First-principles data

## SrBaO2 in R-3m, #166
the RPA on formation and cohesion (on r2SCAN's orbitals) results
RPA cohesive energy: 4.96 eV atom⁻¹
E_f (RPA): -2.90 eV atom⁻¹

## Zn5TeS4 in I-4m2
the RPA on formation and cohesion (on r2SCAN's orbitals) results
RPA cohesive energy: 2.78 eV atom⁻¹
E_f (RPA): -0.91 eV atom⁻¹

## Mg4TeSe3 in R3m
the RPA on formation and cohesion (on r2SCAN's orbitals) results
RPA cohesive energy: 3.25 eV atom⁻¹
E_f (RPA): -1.40 eV atom⁻¹

## CaAlO4B in Ccc2, #37
the RPA on formation and cohesion (on r2SCAN's orbitals) results
RPA cohesive energy: 6.08 eV atom⁻¹
E_f (RPA): -3.19 eV atom⁻¹

## Ca3AsP2 in P-62m, #189
the RPA on formation and cohesion (on r2SCAN's orbitals) results
RPA cohesive energy: 3.56 eV atom⁻¹

## Fe2IrSi in F-43m
the RPA on formation and cohesion (on r2SCAN's orbitals) results
RPA cohesive energy: 5.36 eV atom⁻¹
E_f (RPA): -0.325 eV atom⁻¹

## NbPS in Immm, #71
the RPA on formation and cohesion (on r2SCAN's orbitals) results
RPA cohesive energy: 5.28 eV atom⁻¹
E_f (RPA): -0.94 eV atom⁻¹

## Be2TeSe in R3m, #160
the RPA on formation and cohesion (on r2SCAN's orbitals) results
RPA cohesive energy: 3.50 eV atom⁻¹
E_f (RPA): -0.76 eV atom⁻¹

## Li2B2O4(OH)4 in P21/c
the RPA on formation and cohesion (on r2SCAN's orbitals) results
RPA cohesive energy: 4.30 eV atom⁻¹
E_f (RPA): -1.613 eV atom⁻¹

## Ni2SbTe in P-6m2, #187
the RPA on formation and cohesion (on r2SCAN's orbitals) results
RPA cohesive energy: 3.60 eV atom⁻¹
E_f (RPA): -0.23 eV atom⁻¹

## LiSb3O4Cl2 in Amm2, #38
the RPA on formation and cohesion (on r2SCAN's orbitals) results
RPA cohesive energy: 3.68 eV atom⁻¹
E_f (RPA): -1.50 eV atom⁻¹

## NaAl(PO4)F in C2/c
the RPA on formation and cohesion (on r2SCAN's orbitals) results
RPA cohesive energy: 5.23 eV atom⁻¹
E_f (RPA): -2.96 eV atom⁻¹

## Sr7ZrB6O18 in R-3, #148
the RPA on formation and cohesion (on r2SCAN's orbitals) results
RPA cohesive energy: 6.10 eV atom⁻¹

## Sr2CN2Cl2 in C2/m, #12
the RPA on formation and cohesion (on r2SCAN's orbitals) results
RPA cohesive energy: 4.91 eV atom⁻¹
E_f (RPA): -1.76 eV atom⁻¹

## Cu2TiZr3 in P4mm, #99
the RPA on formation and cohesion (on r2SCAN's orbitals) results
RPA cohesive energy: 4.94 eV atom⁻¹

## Sr3P6O6N8 in P-3
the RPA on formation and cohesion (on r2SCAN's orbitals) results
RPA cohesive energy: 5.07 eV atom⁻¹
E_f (RPA): -1.70 eV atom⁻¹